Calculated properties

Formula & System & Theory & Remark & Core-level Si 2p3/2 binding-energy shift (relative to Si bonded to N and 3 C in gaseous SiMe3(NHSiMe3)) [eV] \\
\hline
clean (-111)-oriented monoclinic HfO$_{2}$ surface & Si atom (bonded to N and 3 C; one of 2 alike) of intact adsorbed SiMe3(NHSiMe3), coverage 0.76 per nm² & PBEsol ΔSCF on r²SCAN+rVV10 geometries & not checked against measurements; at best metastable, as a reacted form is lower & 0.44 \\